Calculated properties

Within ωB97M-V//r²SCAN+rVV10, an inhibitor layer of 1,3-diisopropylimidazol-2-ylidene (bound by IiPr → IiPr*) on amorphous Al2O3 with 7.2 OH per nm² (1.11 nm² cell) (remark: r2SCAN+rVV10 missed its lab check on layers' densities and losses; one more molecule would fit; one patch of a glass that a learned potential made; the slab has a lower form) is found to have a coverage at saturation, defined by site exhaustion or by further molecules gaining over 0.5 eV less than the first of 0.9 molecules per nm².

Within optB88-vdW//r²SCAN+rVV10, an inhibitor layer of N,N-dimethylaniline (bound by PhNMe2 → C8H10N* + ½ H2) on bare Cu(111) surface (A = 1.48 nm² per cell) (remark: r2SCAN+rVV10 missed its lab check on layers' densities and losses; the full layer is unfavourable at 200 °C and 100 Pa; this layer may not form) is found to have a coverage at saturation, defined by site exhaustion or by further molecules gaining over 0.5 eV less than the first of 2.7 molecules per nm².

An inhibitor layer of 1-hexyne (bound by BuCCH + H* → C6H11*) on amorphous SiO2 with 4.1 OH per nm² (1.45 nm² cell) was studied in optB88-vdW//r²SCAN+rVV10 (remark: r2SCAN+rVV10 missed its lab check on layers' densities and losses; one patch of a glass that a learned potential made; the slab has a lower form; this layer may not form), where its coverage at saturation, defined by site exhaustion or by further molecules gaining over 0.7 eV less than the first equals 3.4 molecules per nm².

Within r²SCAN+rVV10, an inhibitor layer of hexanethiol (bound by HexSH + OH* → C6H13S* + H2O) on non-crystalline HfO2 with 6.7 surface OH groups per square nanometer (A = 1.19 nm² per cell) (remark: this method missed its lab check on layers' densities and losses; one patch of a glass that a learned potential made; the full layer is unfavourable at 200 °C and 100 Pa) is found to have a coverage at saturation, defined by site exhaustion or by further molecules gaining over 0.8 eV less than the first of 4.2 molecules per nm².